Simulation summary

1. monoclinic intermetallic Mn3FeCo10 (space group Pm): HSE06 density of states within about 0.4 eV of the Fermi level 0.317 states/eV per atom, spin polarisation near the Fermi level -32.00 %, largest spin moment on one atom 3.442 μB
2. Nb3C (space group Pmmn): HSE06 density of states within about 0.4 eV of the Fermi level 0.364 states/eV per atom
3. monoclinic Na2HgF4 (sodium mercury fluoride) (space group C2/m), (001) facet, t_film = 15.3 Å: HSE06 surface energy 0.25 J/m2
4. monoclinic InGa4P4As (space group Cm): HSE06 shortest distance between two atoms 2.353 Å